Simulation summary

Calculations on an O atom (bonded to 1 In and 2 Ga; 3.45 Å from the defect) at an O vacancy (charge +2; the missing O was bonded to 1 In, 1 Ga and 1 Zn; nearest metals In at 2.4 Å, Zn at 2.5 Å, Ga at 3.0 Å, Ga at 3.4 Å and Zn at 3.8 Å) in amorphous InGaZnO4 of low density (4.75 g/cm³) with HSE06 on r2SCAN geometries (remark: such values missed their lab check; a learned potential made the glass; includes a lasting rearrangement of the glass) yield a ¹⁷O C_Q of 5.29 MHz.

With HSE06 on r2SCAN geometries, we obtain for an O atom (bonded to 1 In and 2 Ga; 2.49 Å from the defect) at an O vacancy holding two H (charge 0; as two H on metals; the missing O was bonded to 1 In and 3 Ga; nearest metals Ga at 2.1 Å, Ga at 2.1 Å, In at 2.3 Å, Ga at 2.8 Å and In at 3.5 Å) in amorphous In-Ga oxide (In:Ga = 1:5) (remark: such values missed their lab check; a learned potential made the glass) a ¹⁷O C_Q of 3.66 MHz.

With DFT-r2SCAN, we obtain for an O atom (bonded to 3 In and 1 Ga; 2.78 Å from the defect) at an O vacancy holding one H (charge +1; as H on metal; the missing O was bonded to 3 In and 1 Zn; nearest metals In at 1.9 Å, In at 2.2 Å, In at 2.3 Å, Ga at 3.5 Å and Zn at 3.5 Å) in amorphous In-Ga-Zn oxide (In:Ga:Zn = 2:1:1) (remark: such values missed their lab check; a learned potential made the glass; includes a lasting rearrangement of the glass) a ¹⁷O C_Q of 2.55 MHz and an asymmetry parameter η of the electric field gradient tensor of 0.62.

Calculations on an O atom (bonded to 1 In, 2 Ga and 1 Zn; 3.96 Å from the defect) at an O vacancy holding one H (charge +1; as H on metal; the missing O was bonded to 1 Ga and 3 Zn; nearest metals Ga at 1.7 Å, Zn at 2.1 Å, Zn at 2.1 Å, Zn at 2.3 Å and Ga at 3.0 Å) in non-crystalline In–Ga–Zn oxide with [In]:[Ga]:[Zn] = 1:3:2 with HSE06 on r2SCAN geometries (remark: such values missed their lab check; a learned potential made the glass) yield a ¹⁷O C_Q of 4.17 MHz.

With HSE06 on r2SCAN geometries, we obtain for an O atom (bonded to 1 In and 3 Zn; 2.73 Å from the defect) at an O vacancy holding two H (charge 0; as two H on metals; the missing O was bonded to 2 In and 2 Zn; nearest metals In at 2.1 Å, Zn at 2.2 Å, Zn at 2.3 Å, In at 2.3 Å and Zn at 3.3 Å) in amorphous In-Zn oxide (In:Zn = 2:1) (remark: such values missed their lab check; a learned potential made the glass) a ¹⁷O C_Q of -0.89 MHz.

Calculations on an O atom (bonded to 3 In and 1 Ga; to 2 In and 1 Ga without the defect; 3.35 Å from the defect) at an O vacancy (charge 0; the missing O was bonded to 1 In, 1 Ga and 2 Zn; nearest metals Zn at 1.7 Å, In at 1.7 Å, Ga at 2.0 Å, Zn at 2.4 Å and Zn at 3.5 Å) in non-crystalline In–Ga–Zn oxide with [In]:[Ga]:[Zn] = 2:1:3 with HSE06 on r2SCAN geometries (remark: such values missed their lab check; a learned potential made the glass; it may ionize in a larger cell; includes a lasting rearrangement of the glass) yield a ¹⁷O C_Q of -2.78 MHz.

With LAK on r2SCAN geometries, we obtain for an O atom (bonded to 1 In and 2 Ga; 3.42 Å from the defect) at an O vacancy (charge +2; the missing O was bonded to 1 In, 1 Ga and 2 Zn; nearest metals Zn at 2.4 Å, In at 2.4 Å, Zn at 2.6 Å, Ga at 2.8 Å and Ga at 3.6 Å) in non-crystalline In–Ga–Zn oxide with [In]:[Ga]:[Zn] = 1:1:2 (remark: such values missed their lab check; a learned potential made the glass; includes a lasting rearrangement of the glass) a ¹⁷O C_Q of 4.03 MHz.

With DFT-r2SCAN, we obtain for an O atom (bonded to 4 In at 2.09 to 2.31 Å) (the lower in coupling of 2 such) in amorphous In-Ga oxide (In:Ga = 3:1) (defect-free, quenched sample 1) (remark: such values missed their lab check; a learned potential made the glass) a ¹⁷O C_Q of 2.16 MHz and an asymmetry parameter η of the electric field gradient tensor of 0.73.

Calculations on an O atom (bonded to 2 In and 1 Ga; 2.99 Å from the defect) at interstitial H (charge -1; as H on metal; nearest metals In at 1.7 Å, In at 3.1 Å, In at 3.2 Å, Ga at 3.4 Å and Ga at 3.5 Å) in non-crystalline In–Ga–Zn oxide with [In]:[Ga]:[Zn] = 2:2:1 with DFT-r2SCAN (remark: such values missed their lab check; a learned potential made the glass; usually not the lowest form at this charge; includes a lasting rearrangement of the glass) yield a ¹⁷O C_Q of 5.41 MHz and an asymmetry parameter η of the electric field gradient tensor of 0.56.

With LAK on r2SCAN geometries, we obtain for an O atom (bonded to 3 In and 2 Zn; 2.60 Å from the defect) at an O vacancy holding two H (charge 0; as two H on metals; the missing O was bonded to 1 In and 3 Zn; nearest metals Zn at 2.1 Å, Zn at 2.1 Å, Zn at 2.3 Å, In at 2.3 Å and Zn at 3.2 Å) in non-crystalline In-Zn oxide of metal composition In:Zn = 1:3 (remark: such values missed their lab check; a learned potential made the glass) a ¹⁷O C_Q of -1.39 MHz.

With LAK on r2SCAN geometries, we obtain for an O atom (bonded to 2 In and 1 Zn at 1.90 to 2.14 Å) in non-crystalline In–Ga–Zn oxide with [In]:[Ga]:[Zn] = 5:1:3 (defect-free, quenched sample 4) (remark: such values missed their lab check; a learned potential made the glass) a ¹⁷O C_Q of 4.03 MHz.

Calculations on an O atom (bonded to 2 Ga and 2 Zn at 1.93 to 2.12 Å) in non-crystalline Ga-Zn oxide of metal composition Ga:Zn = 1:5 (defect-free, quenched sample 2) with HSE06 on r2SCAN geometries (remark: such values missed their lab check; a learned potential made the glass) yield a ¹⁷O C_Q of 2.54 MHz.

Calculations on an O atom (neighbours In at 2.05 Å (which has 5 O), In at 2.07 Å (5 O), In at 2.14 Å (4 O); 2.44 Å from the defect) at an O vacancy (charge 0; the missing O was bonded to 4 In; nearest metals In at 1.6 Å, In at 2.0 Å, In at 2.2 Å, In at 2.6 Å and Ga at 3.7 Å) in amorphous In-Ga-Zn oxide (In:Ga:Zn = 4:1:1) with LAK on r2SCAN geometries (remark: such values missed their lab check; a learned potential made the glass; it may ionize in a larger cell) yield a ¹⁷O C_Q of 4.58 MHz and an asymmetry parameter η of the electric field gradient tensor of 0.39.

Calculations on an O atom (bonded to 3 Ga; 2.92 Å from the defect) at an O vacancy (charge 0; the missing O was bonded to 3 Ga; nearest metals Ga at 1.6 Å, Ga at 1.8 Å, Ga at 2.4 Å, Zn at 2.7 Å and Ga at 3.5 Å) in non-crystalline In–Ga–Zn oxide with [In]:[Ga]:[Zn] = 1:2:1 with LAK on r2SCAN geometries (remark: such values missed their lab check; a learned potential made the glass) yield a ¹⁷O C_Q of 4.96 MHz.

With r2SCAN with semicore states, we obtain for an O atom (bonded to 2 In and 1 Ga at 1.90 to 2.32 Å) in non-crystalline In–Ga–Zn oxide with [In]:[Ga]:[Zn] = 3:1:1 (defect-free, quenched sample 4) (remark: such values missed their lab check; a learned potential made the glass) a ¹⁷O C_Q of -3.67 MHz.

Calculations on an O atom (bonded to 2 In and 1 Ga; 3.65 Å from the defect) at an O vacancy (charge 0; the missing O was bonded to 2 In and 1 Ga; nearest metals In at 1.8 Å, In at 2.3 Å, Ga at 3.0 Å, Ga at 3.1 Å and Ga at 3.3 Å) in amorphous In-Ga oxide (In:Ga = 1:1) with HSE06 on r2SCAN geometries (remark: such values missed their lab check; a learned potential made the glass) yield a ¹⁷O C_Q of 6.08 MHz.

With DFT-r2SCAN, we obtain for an O atom (bonded to 1 Ga and 2 Zn at 1.83 to 1.97 Å) (the lower in coupling of 2 such) in non-crystalline Ga-Zn oxide of metal composition Ga:Zn = 1:1 (defect-free, quenched sample 1) (remark: such values missed their lab check; a learned potential made the glass) a ¹⁷O C_Q of 3.70 MHz and an asymmetry parameter η of the electric field gradient tensor of 0.72.

With HSE06 on r2SCAN geometries, we obtain for an O atom (bonded to 1 In, 1 Ga and 1 Zn; to 1 In and 3 Zn without the defect; 3.36 Å from the defect) at interstitial H (charge +1; as a hydroxyl; nearest metals Zn at 2.4 Å, In at 2.5 Å, Ga at 2.6 Å, Ga at 2.9 Å and In at 2.9 Å) in non-crystalline In–Ga–Zn oxide with [In]:[Ga]:[Zn] = 3:1:2 (remark: such values missed their lab check; a learned potential made the glass; includes a lasting rearrangement of the glass) a ¹⁷O C_Q of -4.31 MHz.

With LAK on r2SCAN geometries, we obtain for an O atom (bonded to 2 Ga and 1 Zn; 2.90 Å from the defect) at an O vacancy holding two H (charge +2; as one H on metal and a hydroxyl; the missing O was bonded to 1 In, 1 Ga and 2 Zn; nearest metals Zn at 1.8 Å, Zn at 2.0 Å, Ga at 2.2 Å, In at 2.9 Å and Zn at 3.3 Å) in amorphous In-Ga-Zn oxide (In:Ga:Zn = 2:1:2) (remark: such values missed their lab check; a learned potential made the glass) a ¹⁷O C_Q of 4.53 MHz.

Calculations on an O atom (bonded to 2 In and 1 Ga; 3.73 Å from the defect) at interstitial H (charge +1; as a hydroxyl; nearest metals Ga at 2.5 Å, In at 2.6 Å, In at 2.6 Å, In at 2.9 Å and In at 2.9 Å) in amorphous In-Ga oxide (In:Ga = 1:2) with HSE06 on r2SCAN geometries (remark: such values missed their lab check; a learned potential made the glass; includes a lasting rearrangement of the glass) yield a ¹⁷O C_Q of 4.97 MHz.

With HSE06 on r2SCAN geometries, we obtain for an O atom (bonded to 4 In at 2.12 to 2.22 Å) in amorphous-phase In₂O₃ (defect-free, quenched sample 2) (remark: such values missed their lab check; a learned potential made the glass) a ¹⁷O C_Q of -2.19 MHz.

With DFT-r2SCAN, we obtain for an O atom (bonded to 1 In and 3 Zn; 3.03 Å from the defect) at an O vacancy holding one H (charge -1; as H on metal; the missing O was bonded to 3 In; nearest metals In at 2.1 Å, In at 2.1 Å, In at 2.3 Å, In at 3.5 Å and Zn at 3.5 Å) in non-crystalline In-Zn oxide of metal composition In:Zn = 1:5 (remark: such values missed their lab check; a learned potential made the glass; it may ionize in a larger cell; metals trap two of the electrons, and in HSE06 such forms are almost never as stable as charge +1; the sign means little, as η is near 1) a ¹⁷O C_Q of -1.36 MHz and an asymmetry parameter η of the electric field gradient tensor of 0.94.

Calculations on an O atom (bonded to 3 Ga; 2.98 Å from the defect) at an O vacancy holding two H (charge +2; as one H on metal and a hydroxyl; the missing O was bonded to 2 Ga and 2 Zn; nearest metals Ga at 1.8 Å, Zn at 2.2 Å, Ga at 2.3 Å, Zn at 2.5 Å and Ga at 3.2 Å) in non-crystalline Ga-Zn oxide of metal composition Ga:Zn = 5:1 with LAK on r2SCAN geometries (remark: such values missed their lab check; a learned potential made the glass; the sign means little, as η is near 1) yield a ¹⁷O C_Q of 4.92 MHz.

With HSE06 on r2SCAN geometries, we obtain for an O atom (bonded to 2 In and 2 Zn; 3.40 Å from the defect) at interstitial H (charge +1; as a hydroxyl; nearest metals Zn at 2.5 Å, In at 2.5 Å, Ga at 2.6 Å, Zn at 2.7 Å and Zn at 3.0 Å) in amorphous In-Ga-Zn oxide (In:Ga:Zn = 5:1:6) (remark: such values missed their lab check; a learned potential made the glass; includes a lasting rearrangement of the glass) a ¹⁷O C_Q of -1.62 MHz.

With LAK on r2SCAN geometries, we obtain for an O atom (bonded to 2 Ga and 1 Zn; 2.92 Å from the defect) at an O vacancy (charge +2; the missing O was bonded to 1 Ga and 2 Zn; nearest metals Ga at 1.8 Å, Zn at 2.6 Å, Zn at 3.0 Å, Zn at 3.3 Å and Zn at 3.5 Å) in amorphous In-Ga-Zn oxide (In:Ga:Zn = 1:3:6) (remark: such values missed their lab check; a learned potential made the glass; includes a lasting rearrangement of the glass) a ¹⁷O C_Q of 4.06 MHz.

Calculations on an O atom (bonded to 1 In and 2 Zn; 2.89 Å from the defect) at interstitial H (charge -1; as H on metal; nearest metals Zn at 1.7 Å, Zn at 1.8 Å, In at 2.1 Å, Zn at 3.1 Å and Zn at 3.7 Å) in non-crystalline In-Zn oxide of metal composition In:Zn = 1:2 with LAK on r2SCAN geometries (remark: such values missed their lab check; a learned potential made the glass; usually not the lowest form at this charge) yield a ¹⁷O C_Q of 2.36 MHz.

With LAK on r2SCAN geometries, we obtain for an O atom (bonded to 3 Ga at 1.90 to 1.93 Å) (the higher in coupling of 2 such) in amorphous-phase Ga₂O₃ (defect-free, quenched sample 2) (remark: such values missed their lab check; a learned potential made the glass) a ¹⁷O C_Q of 6.17 MHz.

Calculations on an O atom (bonded to 2 In and 1 Ga; 3.61 Å from the defect) at an O vacancy holding one H (charge -1; as H on metal; the missing O was bonded to 3 In; nearest metals In at 2.1 Å, In at 2.2 Å, In at 2.4 Å, Ga at 2.9 Å and In at 3.5 Å) in non-crystalline In–Ga–Zn oxide with [In]:[Ga]:[Zn] = 10:1:1 with HSE06 on r2SCAN geometries (remark: such values missed their lab check; a learned potential made the glass; it may ionize in a larger cell; metals trap two of the electrons, and in HSE06 such forms are almost never as stable as charge +1; includes a lasting rearrangement of the glass) yield a ¹⁷O C_Q of 4.10 MHz.